The (110) surface of TiTaNbMo₆ in Fmm2 (8.6 Å thick film) was studied in r2SCAN+SOC (remark: doubtful: it includes the strain energy of another functional's geometry), where its γ_surf equals 3.05 J m⁻². Within LDA, the (001) surface of TiTaGe in I4/mmm (14.1 Å thick film) (remark: doubtful: it includes the strain energy of another functional's geometry) is found to have a γ_surf of 1.58 J m⁻². The (100) surface of HfMn₄As₂ in P4₂/mnm (10.4 Å thick film) was studied in MACE-MPA-0 (machine-learned potential), where its γ_surf equals 1.28 J m⁻². The (001) surface of PdAg₂ in Pnma (18.1 Å thick film) was studied in HSE06 (remark: doubtful: it includes the strain energy of another functional's geometry), where its γ_surf equals 0.96 J m⁻².